When AgCdHgAlS4 (Ama2) is calculated with PBE0 (remark: doubtful: it includes the strain energy of another functional's geometry), the mixing energy relative to AgCd2AlS4 and AgHg2AlS4 in the Ama2 structure is -3.749 meV/atom.